| crystal | case | theory | remark | infrared intensity (per cell, field normal to the surface) [km/mol] |
|---|---|---|---|---|
| OH-terminated α-cristobalite SiO2(101) with 4.9 single Si-OH groups per nm² | band of the Si-O stretch of OH bonded to Si (mixed with the motion of the slab's own bonds; bend of OH bonded to Si; the lower in wavenumber of 2 such; 2 modes per cell) at the reacting site after the step O-Hf(C5H5)2Cl* + H2O → O-Hf(C5H5)2(OH)* + HCl (earlier: HfCp2Cl2 binds at O-H and loses Cl as HCl), 1.6 nm² cell | PBEsol | not checked against measurements; another conformer than in r2SCAN+rVV10; the product may have lower forms | 65 |